## gaseous SiF2ClI, name: chlorodifluoroiodosilane
ωB97M-V//ωB97X-D3(BJ) results
change in cation energy upon geometry optimization from the neutral structure: -0.39 eV

## amorphous In2O3, O atom (bonded to 4 In; 3.23 Å from the defect) at an O vacancy holding two H (charge 0; as two H on metals; the missing O was bonded to 4 In; nearest metals In at 2.0 Å, In at 2.1 Å, In at 2.9 Å, In at 3.2 Å and In at 3.6 Å)
r2SCAN results
remark: such values missed their lab check; a learned potential made the glass; the structure isn't a minimum in HSE06
¹⁷O quadrupole coupling constant (C_Q): 2.34 MHz
asymmetry parameter of the nuclear quadrupole interaction: 0.47